Computed values

compound	symmetry	system	experimental value	functional	remark	result
Ti3Fe5RuGe3	Imm2, No. 44	-	-	r²SCAN	-	incompressibility 234 GPa
Ga3Al2As3Sb2	Cm, No. 8	(010) slab, slab thickness = 8.3 Å	-	r2SCAN+rVV10	-	surface energy σ 0.8 J/m²
Ru2B3	P63/mmc	Cr substituting for Ru, 1 in 16	-	DFT-LDA	-	electronic density of states near the Fermi level (within about 0.4 eV) 0.230 states/eV per atom
Cu3AsS4	P-43m, No. 215	Pd at the As position, site fraction 1/4	-	HSE12s	-	electronic density of states near the Fermi level (within about 0.4 eV) 0.226 states/eV per atom
Ba7Sb4O	C2/m, No. 12	(010) slab, slab thickness = 8.5 Å	-	HISS+SOC	-	EA 2.2 eV
L21 TiCu2Al	-	Li at the Al position, site fraction 1/8	-	GGA-PBEsol	-	substitution energy E_sub 1.0 eV
ZrMoSeTe3	P3m1, No. 156	P at the Te position (site 3 of 3), site fraction 1/12	-	OFR2	-	electronic density of states near the Fermi level (within about 0.4 eV) 0.338 states/eV per atom
La3Ir3Ga2	Cmcm	(110) surface, 7.8 Å film	-	HSE	doubtful: it includes the strain energy of another functional's geometry	surface energy σ 1.1 J/m²
Mo2Se3Te	C2/m	sheet, 2 layers	-	rVV10	-	direction-averaged hole mass mh (harmonic mean) 1.063 m0
BaScAuSe3	P21/m, No. 11	neutral Au on the Se site (next to 3 Au, 2 Ba and 1 Sc), supercell size: 24 atoms, reference: pure elements	-	r²SCAN	-	formation enthalpy 1.9 eV
Sn2Si2Ge3	Cm, No. 8	P at the Si position (site 2 of 4), site fraction 1/12	-	GGA-PBEsol	doubtful	substitution energy E_sub 0.1 eV
NaLi2BiBr6	R3, No. 146	neutral missing Br atom (site 2 of 2), supercell size: 40 atoms	-	HSE	-	calculated widest DOS gap near the Fermi level EF 1.778 eV; calculated occupied-unoccupied gap 1.772 eV; net spin magnetic moment per cell 1 μB; largest single-site spin moment (m_max) 0.435 μB
Ti6In2N	P4/mmm, No. 123	Sn at the Ti position (14-fold site), 8.33% Sn doping	-	r²SCAN	-	electronic density of states near the Fermi level (within about 0.4 eV) 1.080 states/eV per atom
Pt5Al	P4/mmm, No. 123	-	-	r²SCAN	-	formation energy -0.4 eV atom⁻¹
Sc4BiSe2	P21/m, No. 11	Sb at the Bi position, site fraction 1/4	-	HSE	-	electronic density of states near the Fermi level (within about 0.4 eV) 0.455 states/eV per atom
Y2P2TeSe	P-1, No. 2	-	-	BLYP	-	electronic density of states near the Fermi level (within about 0.4 eV) 0.225 states/eV per atom
ordered PbSe0.5Te0.5	P2/m, No. 10	(110) slab, slab thickness = 3.8 Å	-	HSE	-	surface energy σ 0.4 J/m²
Rh2Pd7	P-31m, No. 162	(10-10) slab, slab thickness = 16.3 Å	-	optPBE-vdW	-	work function φ 5.0 eV
Ca3Pt2Ge3	P21/m, No. 11	neutral missing Ge atom (9-fold site), supercell size: 32 atoms, reference: pure elements	-	PET-OMAD-S (machine-learned potential)	-	formation enthalpy 1.9 eV
La5PSe4	I4/mmm, No. 139	(110) slab, slab thickness = 9.0 Å	-	MS1	doubtful: it includes the strain energy of another functional's geometry	surface energy σ 0.5 J/m²
GaIn3N3As	Pm	-	-	r2SCAN+rVV10	-	electronic density of states near the Fermi level (within about 0.4 eV) 0.080 states/eV per atom
K4ZnSb2	R-3m	(11-20) surface, 14.8 Å film	-	r²SCAN	-	surface energy σ 0.3 J/m²
SrUSe2O8	P-1, No. 2	neutral missing O atom (site 8 of 8), supercell size: 24 atoms, reference: pure elements	-	r²SCAN	-	formation enthalpy 2.7 eV
CsCuBr3	I4/mmm, No. 139	-	-	r²SCAN	-	a-axis length 7.450 Å; c-axis lattice parameter 11.16 Å
Ti6ZnTe2	P-62m, No. 189	-	-	PET-MAD-S 1.6 (machine-learned potential)	without LO-TO splitting	top zone-centre optical mode 311 1/cm
CoAsS	Pmn21	-	CoAsS (cobaltite, Pca21): band gap = 0.75 eV (298 K)	HSE	-	calculated band gap 0.8 eV
Zr4RuRh	P4/mmm, No. 123	-	-	GGA-PBEsol	-	formation energy -0.5 eV atom⁻¹
RuAl3	P42/mnm, No. 136	-	-	HSE	-	formation energy -0.7 eV atom⁻¹
Nb2MoReSe8	Pmm2, No. 25	-	-	r2SCAN+rVV10	-	electronic density of states near the Fermi level (within about 0.4 eV) 0.464 states/eV per atom
CuSbS	Pnma, No. 62	-	-	r2SCAN+D3(BJ)	-	atomic volume 22 Å³/atom
Ti2MnFeRh2Al2	P-4m2, No. 115	-	-	GGA-PBEsol	-	electronic density of states near the Fermi level (within about 0.4 eV) 0.674 states/eV per atom; spin polarisation in the vicinity of the Fermi level -49.33 %; largest single-site spin moment (m_max) 0.945 μB
Ga6Al9As2P10Sb3	P1	far pair	-	revTPSS	-	calculated widest DOS gap near the Fermi level EF 0.854 eV; calculated occupied-unoccupied gap 0.854 eV